Computed values

α-cristobalite SiO2(101) surface with 4.9 single silanol groups per nm², band of the symmetric C-H stretch of CH3 bonded to C (3 modes per cell) at the reacting site after the step O-H* + Hf(OEt)4 → O-Hf(OEt)3* + EtOH, simulation cell of 1.6 nm²; GGA-PBEsol (remark: not checked against measurements; the product may have lower forms; rough, from few k-points); IR band intensity per simulation cell (sum over both field directions parallel to the surface) 45 km/mol